Calculated properties

At the r2SCAN level, a (100)-oriented surface of orthorhombic B1 Ba1 Bi1 O4 (Pnma) shows a γ_surf of 0.41 J m⁻².
At the r²SCAN+rVV10 level, a (21-1)-oriented surface of monoclinic Co4 Pt1 (P21/m) shows a γ_surf of 2.67 J m⁻².
At the DD-RSH-CAM with spin-orbit coupling level, Ag3TaS4 (P-43m) shows a calculated bandgap energy of 3.72 eV.
According to r2SCAN, CsHgTl3 (I4mm) has an elastic shear modulus of 7 GPa and a tensile modulus of 19 GPa.